DFT results

We ran DFT-r2SCAN on TmMo₆Se₈ in R3̄, no. 148 and found that its interband ε2 (0.5 eV) is 8.7, its interband ε2 (0.75 eV) is 4.0, its interband ε2 (1 eV) is 2.3, its interband ε2 (1.25 eV) is 2.4, its interband ε2 (1.5 eV) is 5.8 and its interband ε2 (2 eV) is 12.

We ran DFT-r2SCAN on Rh₄AgGa₅ in P4/mmm, no. 123 and found that its interband ε2 (3 eV) is 11 and its interband ε2 (5 eV) is 6.5.

When LaPdAsO in P4/nmm is calculated with DFT-r2SCAN, the interband ε2 (3 eV) is 11 and the interband ε2 (5 eV) is 4.7.

We ran DFT-r2SCAN on La₂RuOsP₂O₂ in P4̄m2, no. 115 and found that its interband ε2 (0.5 eV) is 0.39, its interband ε2 (0.75 eV) is 2.5, its interband ε2 (1 eV) is 3.5, its interband ε2 (1.25 eV) is 3.3, its interband ε2 (1.5 eV) is 4.6 and its interband ε2 (2 eV) is 18.

When HfRh₈Sb₂ in Immm, no. 71 is calculated with DFT-r2SCAN, the interband ε2 (0.5 eV) is 90, the interband ε2 (0.75 eV) is 69, the interband ε2 (1 eV) is 61, the interband ε2 (1.25 eV) is 49, the interband ε2 (1.5 eV) is 40 and the interband ε2 (2 eV) is 28.

We ran DFT-r2SCAN on Sr₃GaAlSn₂ in Imm2, no. 44 and found that its interband ε2 (3 eV) is 12 and its interband ε2 (5 eV) is 5.3.

We ran DFT-r2SCAN on MnNiCuGa in F4̄3m, no. 216 and found that its interband ε2 (3 eV) is 12 and its interband ε2 (5 eV) is 7.9.

When Hg₂SeS in I4̄2d, no. 122 is calculated with r²SCAN+rVV10, the interband ε2 (3 eV) is 7.0 and the interband ε2 (5 eV) is 5.1.

We ran DFT-r2SCAN on Ca₂ScO₃ in Immm, no. 71 and found that its interband ε2 (3 eV) is 0.48 and its interband ε2 (5 eV) is 0.10.

When SrCu₄Si in Cmmm, no. 65 is calculated with DFT-r2SCAN, the interband ε2 (3 eV) is 8.2 and the interband ε2 (5 eV) is 5.4.

We ran DFT-r2SCAN on Heusler Co₂VGa and found that its interband ε2 (3 eV) is 25 and its interband ε2 (5 eV) is 7.8.

We ran DFT-r2SCAN on NiPt₃ in R3̄m, no. 166 and found that its interband ε2 (3 eV) is 12 and its interband ε2 (5 eV) is 4.9.

When TiNi5Ga2 in I4/mmm is calculated with DFT-r2SCAN, the interband ε2 (3 eV) is 15 and the interband ε2 (5 eV) is 9.9.

When Ti₄MoPd in P4/mmm, no. 123 is calculated with DFT-r2SCAN, the interband ε2 (0.5 eV) is 96, the interband ε2 (0.75 eV) is 67, the interband ε2 (1 eV) is 47, the interband ε2 (1.25 eV) is 40, the interband ε2 (1.5 eV) is 34 and the interband ε2 (2 eV) is 27.

When La₂Ni₃AuAs₄ in P4̄m2, no. 115 is calculated with DFT-r2SCAN, the interband ε2 (0.5 eV) is 51, the interband ε2 (0.75 eV) is 42, the interband ε2 (1 eV) is 27, the interband ε2 (1.25 eV) is 18, the interband ε2 (1.5 eV) is 18 and the interband ε2 (2 eV) is 16.

When La₃Zn₃Si₂ in Cmcm, no. 63 is calculated with DFT-r2SCAN, the interband ε2 (0.5 eV) is 48, the interband ε2 (0.75 eV) is 27, the interband ε2 (1 eV) is 24, the interband ε2 (1.25 eV) is 23, the interband ε2 (1.5 eV) is 22 and the interband ε2 (2 eV) is 18.

When SrIrGa₅ in P4/mmm, no. 123 is calculated with DFT-r2SCAN, the interband ε2 (0.5 eV) is 32, the interband ε2 (0.75 eV) is 30, the interband ε2 (1 eV) is 31, the interband ε2 (1.25 eV) is 39, the interband ε2 (1.5 eV) is 35 and the interband ε2 (2 eV) is 18.

When La₃PtAg₂ in Cmmm, no. 65 is calculated with DFT-r2SCAN, the interband ε2 (3 eV) is 7.6 and the interband ε2 (5 eV) is 7.3.

When EuCu₂ in Imma, no. 74 is calculated with DFT-r2SCAN, the interband ε2 (0.5 eV) is 64, the interband ε2 (0.75 eV) is 52, the interband ε2 (1 eV) is 35, the interband ε2 (1.25 eV) is 28, the interband ε2 (1.5 eV) is 23 and the interband ε2 (2 eV) is 16.

When VNi₁₂Ge₃ in P4/mmm, no. 123 is calculated with DFT-r2SCAN, the interband ε2 (0.5 eV) is 43, the interband ε2 (0.75 eV) is 58, the interband ε2 (1 eV) is 63, the interband ε2 (1.25 eV) is 67, the interband ε2 (1.5 eV) is 57 and the interband ε2 (2 eV) is 30.

When Sc₆As₂P₃Se in C2/m, no. 12 is calculated with DFT-r2SCAN, the interband ε2 (0.5 eV) is 1.0, the interband ε2 (0.75 eV) is 1.4, the interband ε2 (1 eV) is 3.6, the interband ε2 (1.25 eV) is 7.7, the interband ε2 (1.5 eV) is 9.5 and the interband ε2 (2 eV) is 11.

When CaCu4As3 in P4/mmm is calculated with DFT-r2SCAN, the interband ε2 (3 eV) is 12 and the interband ε2 (5 eV) is 7.7.

We ran DFT-r2SCAN on zinc germanium arsenide in P4̄m2, no. 115 and found that its interband ε2 (0.5 eV) is 3.4, its interband ε2 (0.75 eV) is 4.0, its interband ε2 (1 eV) is 4.8, its interband ε2 (1.25 eV) is 7.1, its interband ε2 (1.5 eV) is 7.0 and its interband ε2 (2 eV) is 6.4.

When NiRh2S2 in Ibam is calculated with DFT-r2SCAN, the interband ε2 (3 eV) is 16 and the interband ε2 (5 eV) is 4.9.